Simulation summary

compound & space group & method & bandgap shift ΔEg due to zero-point motion [meV] & Eg(300 K) − Eg(static) [meV] & temperature derivative of the energy gap around 300 K [meV/K] \\
\hline
In3GaP4 & P-43m & PBEsol's harmonic phonons, and in part a learned potential's expansion of a structure that it relaxed and DFT didn't & -62 & -115 & -0.281 \\